{"compound": "cubic SrPdH3", "space_group": "Pm-3m", "system": "element: H", "method": "DFT (r2SCAN)", "mean binding energy of the H [eV per atom]": 0.61, "swelling with the H, against the emptied crystal [%]": 10.0, "energy above rivals with all the H removed [meV per atom]": 73, "size of the swelling with its H [%]": 10.0, "mean binding energy of H [eV]": 0.61}